- CdTe (F-43m, No. 216), biaxial tension, ε_xx = ε_yy, σ_zz = 0, z ⊥ (111): HSE06 on r2SCAN geometries (remark: not checked against measurements; in r2SCAN an instability sets in before the peak) ideal biaxial strength (estimated at r2SCAN's peak strain) 6.62 GPa